Calculated properties

With SG4, we obtain for cubic CdCl₃Fr in #221 (shear strain of +2.25% between the [110] and [001] directions) a calculated smallest direct gap of 2.104 eV.
With PBEsol+D3(BJ), we obtain for orthorhombic AlCuHg₂S₂Se₂ in #42 a highest zone-centre vibration of the computed cell of 419.2 cm⁻¹ and an energy of mixing from CuHg2AlS4 and CuHg2AlSe4 in the I-42m structure of 3.639 meV/atom.
Calculations on PdTe2 in Pnnm with optPBE-vdW yield a density of states within about 0.2 eV of the Fermi level of 0.545 states/eV per atom.
Calculations on trigonal Cd₅MgS₃Se₃ in #156 with HSE yield a formation energy of -0.89 eV per atom.
With r²SCAN, we obtain for InGa4AlNAs5 in Cm a calculated band gap of 0.00 eV.
Calculations on monoclinic Mg₂O₃Zn in #9 with LDA yield a volume of 11.7 Å³ per atom.
Calculations on In8SnPb in C2/m with GGA-PBEsol yield a longitudinal speed of sound in a polycrystal of 2.644 km/s, a transverse speed of sound in a polycrystal of 0.970 km/s and an elastic Debye temperature of 110.4 K.
With PBEsol+U, we obtain for rhombohedral Mg₃O₄Zn in #166 (uniaxial [0001] strain of -1.5%) a calculated smallest direct gap of 3.859 eV.